First-principles data

formula & case & functional & remark & energy barrier for the surface reaction from the adsorbed initial state [eV] \\
\hline
reaction Ru(C2H5)Cp(CO)2* → Ru(C2H4)Cp(CO)2* + H* on Ru(0001) precovered with 10.1 O per nm² & in-plane cell area 1.59 nm² & RPBE//rev-vdW-DF2 & the reactant is unbound in this method, so this means little; the top lies below the separated reactants or products & -0.84 \\